Formula, Space group, Method, Bader partial charge averaged over Ca sites [e], Bader partial charge averaged over Ag sites [e], Bader partial charge averaged over Ga sites [e]
CaAg8Ga4, I4/mmm, r2SCAN meta-GGA, 1.44, -0.23, 0.09